First-principles data

## amorphous SiO2 surface with an OH density of 4.1 nm⁻², reaction O-H* + HfCp2Cl2 → O-Hf(C5H5)2Cl* + HCl (HfCp2Cl2 = dichlorobis(cyclopentadienyl)hafnium), in-plane cell area 1.45 nm²
optB88-vdW//r2SCAN+rVV10 results
remark: not checked against measurements; one patch of a glass that a learned potential made; the slab has a lower form
reaction energy with the products still adsorbed, referenced to the separated reactants: -0.67 eV
net reaction energy with reactants and products at infinite separation: -0.34 eV
gaseous product desorption energy: 0.33 eV

## Nb2N (P-31m), Ni impurity, chemical-potential range limited by precipitation of the pure elements or by vacancies forming spontaneously, without other compounds as competing phases
DFT (r2SCAN) results
remark: not checked against measurements
Q_int (equilibrium, Nb-rich, from the most stable site): 2.46 eV
Q_int (equilibrium, N-rich, from the most stable site): 3.79 eV

## amorphous In-Ga-Zn oxide (In:Ga:Zn = 3:1:1), Ga atom (bonded to 4 O; 3.80 Å from the defect) at interstitial H (charge +1; as a hydroxyl; nearest metals In at 2.6 Å, In at 2.6 Å, In at 2.8 Å, In at 2.9 Å and In at 3.1 Å)
LAK on r2SCAN geometries results
remark: such values missed their lab check; a learned potential made the glass; the sign means little, as η is near 1
⁷¹Ga QCC (C_Q): -13.1 MHz

## cluster of 3 Rh atoms on Ru(0001), lowest-energy structure found, unreacted with the surface
r2SCAN+rVV10 results
remark: this method missed its lab check
energy gain per atom on clustering of isolated adatoms (positive if clustering is favourable): 0.29 eV
E_detach (one atom to an isolated adatom): 0.59 eV
excess energy per atom relative to the bulk metal: 0.59 eV
Eb = (E_slab + n E_atom − E_cluster/slab)/n: 5.20 eV

## Si0.5Ge0.5(100)(2×1) with two F per dimer (one on each atom), etch step (*GeF)(*Si)2SiF + HF(g) → (*Si)2SiF2 + *GeHF (HF breaking the Si-Ge dimer bond), reactant geometry at Si: r(Si–F) = 1.60, r(Si–Si) = 2.35 and 2.36, r(Si–Ge) = 2.47 Å, scissile bond 2.47 Å, A_cell = 1.22 nm²
transition-state theory on r2SCAN+rVV10 results
remark: this method missed its lab check on barriers; one random arrangement of the alloy
log10 of the elementary-step rate per free surface site in s⁻¹ from the gas at p = 1 Torr and T = 25 °C: -10.5
log10 of the elementary-step rate per free surface site in s⁻¹ from the gas at p = 1 Torr and T = 250 °C: -4.7
log10 of the elementary-step rate per free surface site in s⁻¹ from the gas at p = 1 Torr and T = 600 °C: -1.6
log10(k/s⁻¹) for barrier crossing from the adsorbed state at 25 °C: -8.3
log10(k/s⁻¹) for barrier crossing from the adsorbed state at 250 °C: 0.8
log10(k/s⁻¹) for barrier crossing from the adsorbed state at 600 °C: 5.6

## H(ads) on Rh(111) precovered with acac (C5H7O2) at 2.5 ligands/nm², 1.57 nm² cell, acac: acetylacetonate
rev-vdW-DF2 results
net atoms-in-molecules (AIM) charge of the adsorbate: -0.16 e
Δφ on adsorption: -0.01 eV
maximum harmonic vibrational wavenumber of the adsorbate: 1186 1/cm

## gas-phase negative ion formation via e⁻ + SeO2F2 → SeOF2 + O⁻
ωB97M-V//ωB97X-D3(BJ) results
remark: not checked against measurements
thermodynamic threshold (T = 0 K): 0.56 eV

## threefold-coordinated Si with back bonds to one Ge, one O and one Si near the interface of HfO2/SiO2 on Si-strained Si0.5Ge0.5(001), 0.4 Å into the Si0.5Ge0.5 from interface 4, the lower (001) face of Si0.5Ge0.5 against SiO2, total charge +1, reaction: Si-H + H on an anion → bare Si + H2
DFT (r2SCAN) results
remark: one path at one site in one model; the reactants have a lower arrangement; only H's modes are counted; the same calculation in HSE06 missed its lab check
ΔZPE of the forward barrier for H: -0.201 eV
ΔZPE of the forward barrier for D: -0.142 eV
ZPE correction to the reverse activation energy (H): -0.053 eV
zero-point vibrational energy correction to the reverse activation barrier, deuterium isotope: -0.037 eV
ZPE correction to the reaction energy (H): -0.148 eV
ZPE correction to the reaction energy (D): -0.105 eV

## gas-phase reaction Cr(nacnac)3 → Cr(nacnac)2 + nacnac, nacnac: N,N'-dimethyl-2,4-pentanediiminato
PBE0-D3(BJ) results
remark: not checked against measurements
bond dissociation enthalpy at 298 K: 281.4 kJ/mol
ΔrS(298 K, 1 bar): 257 J/(mol K)

## bare a-InGaZnO4 surface, surface Ga atom (bonded to 4 O, and to N of the adsorbate; 1.7 Å below the adsorbate-free surface's top heavy atom) beside intact adsorbed HfCp(NMe2)3, surface concentration Γ = 0.86 nm⁻²
r2SCAN ΔSCF on r2SCAN+rVV10 geometries results
remark: its lab check passed, but had no case like this; one small patch, and a learned potential made the glass; its calibration, in a metal, may not carry over
EB(Ga 2p3/2) (adsorbate-free surface E_vac = 0, calibrated to one experimental line): 1122.82 eV

## Hf2Si2O5N2 glass, reaction Hf-N + NH3 → Hf-NH2 + H-N of one molecule with one Hf-N bond, at one 2 Å bond picked as typical, with the attacked Hf bonded to 5 O and 1 N, and the leaving N to 2 Si and 1 Hf at angles of 100° and 139° to the bond, at the transition state
r2SCAN+rVV10 results
remark: a learned potential made the glass; other bonds change too; the attacked bond doesn't fully break; a higher saddle may lie on the way
q_Bader(attacked Hf): 2.56 e
leaving N Bader charge: -2.04 e
Bader charge on the N atom of the molecule: -1.38 e
q_Bader(transferred H): 0.46 e

## Si2Cl6 adsorbate on a fluorinated α-Al2O3(0001) slab, 15.3 bridging F atoms/nm², adsorbed without dissociation, 0.73/nm²
RPBE-D3//r2SCAN+rVV10 results
remark: not checked against measurements
adsorption energy E_ads (negative = exothermic): -0.41 eV

## adsorbate-free W (110) facet, surface W atom (bonded to 10 W, and to C and Al of the adsorbate; 0.1 Å above the adsorbate-free surface's top heavy atom) beside reacted AlMe2Cl (split into C2H6Al (on W) and Cl (on W)), surface concentration Γ = 0.88 nm⁻²
r2SCAN on r2SCAN+rVV10 geometries results
remark: other products may be lower
atoms-in-molecules (AIM) charge on W in the ground state: 0.07 e
q_Bader(W) with the core hole (hole charge included): -0.56 e

## gas-phase dissociative electron attachment e⁻ + Se(NHMe)2 → Se(NHMe) + NHMe⁻
ωB97M-V//ωB97X-D3(BJ) results
remark: not checked against measurements
thermodynamic threshold (T = 0 K): 1.69 eV

## LaAlO3 glass, reaction La-O + NH3 → La-NH2 + H-O of one molecule with one La-O bond, at one 2.37 Å bond picked for a low product, with the attacked La bonded to 6 O, and the leaving O to 4 La at angles of 96°, 115° and 138° to the bond, in the product
r2SCAN+rVV10 results
remark: a learned potential made the glass; other bonds change too; the attacked bond doesn't fully break
d(La–O) between the attacked and leaving atoms: 2.64 Å
distance of the molecule's nitrogen atom from the attacked lanthanum atom: 2.91 Å
distance between the attacking molecule's nitrogen and the transferring hydrogen: 4.40 Å
d(O_leaving–H_transferred): 0.98 Å

## SiH4 adsorbed on GaN(0001), with three F for every four top Ga atoms, coverage 0.95 per nm², intact
RPBE-D3//r2SCAN+rVV10 results
remark: not checked against measurements; the slab has an unscreened polarization field; at best metastable, as a reacted form is lower in r2SCAN+rVV10; a bond of the surface opens
adsorption energy E_ads (negative = exothermic): -0.59 eV